Computed values

When Bi7AsTe4 in No. 156 is calculated with GFN1-xTB (tight binding), the second-order elastic constant C11 is 91.37 GPa, the second-order elastic constant C12 is 59.85 GPa, the second-order elastic constant C13 is 78.53 GPa, the second-order elastic constant C33 is 118.2 GPa and the second-order elastic constant C44 is -17.19 GPa.